compound, symmetry, functional, Ni spin moment [μB]
B6 La1 Ni12, No. 36, HSE06+D3, 0.50